Computed values

Q: What does r2SCAN give for an interstitial oxygen atom (O_i) in Ni2Ti4P3 (Amm2, #38)?
A: The Eb of one added O atom is 2.18 eV, the excess volume of the cell with one added O atom over the pristine cell is 8.8 Å^3 and the ΔM_tot of the cell on adding one O atom is 0.00 Bohr magnetons.

Q: What does r2SCAN give for the (100) surface of La16SnSi11 (P-4)?
A: The surface energy σ is 1.03 J/m2.

Task: estimate the derived from HSE06, and from the study of doping limits (r²SCAN+rVV10, against HSE06's band edges) result for SmTlTe2 (R-3m, #166).
Answer: width of the Fermi-level window between the doping limits 1.63 eV

Q: What does r²SCAN+U+rVV10 give for Ca2MoO4 (Pbca)?
A: The largest site-resolved magnetic moment is 1.05 Bohr magnetons, the saturation magnetization is 0.00 T and the energy advantage of parallel spin alignment over the best alternative arrangement is -46 meV per magnetic atom.

Q: What does r2SCAN give for Rh7Te10 (P-1, #2)?
A: The E_f is -0.43 eV atom⁻¹.

Task: estimate the r2SCAN result for the (100) surface of La6Rh3Au (Amm2).
Answer: surface energy σ 0.63 J/m2

Task: estimate the r²SCAN+rVV10 result for lithium niobate-type zinc metagermanate.
Answer: B0 232 GPa

Task: estimate the r2SCAN result for Si3As4 (I-42m, #121).
Answer: B0 61 GPa